Within PET-OMat-S (machine-learned potential), monoclinic La₆GeTe₃S₂ in C2/m (+1.2% strain applied along the [010] axis) is found to have a volume of 31 Å^3/atom. Within PET-MAD-S 1.6 (machine-learned potential), monoclinic Al₃GaN₃P in Pm is found to have a volume of 13 Å^3/atom. orthorhombic BeZn₃Se₂Te₂ in Pmm2 was studied in SG4, where its volume equals 24 Å^3/atom. Within PET-OMat-S (machine-learned potential), orthorhombic CoNiRu₆ in Cmmm is found to have a volume of 14 Å^3/atom. Within MACE-MPA-0 (machine-learned potential), TiCoPtCu in Pmmm (at 6 GPa) is found to have a volume of 13 Å^3/atom. PdZrF6 in R-3 was studied in PET-MAD-S 1.6 (machine-learned potential), where its volume equals 15 Å^3/atom. Within r²SCAN, rhombohedral SrFeBi₂O₆ in R3 (+2% strain applied along the [0001] axis) is found to have a volume of 15 Å^3/atom. Within r²SCAN, monoclinic NaCd₂InS₄ in Cm is found to have a volume of 26 Å^3/atom.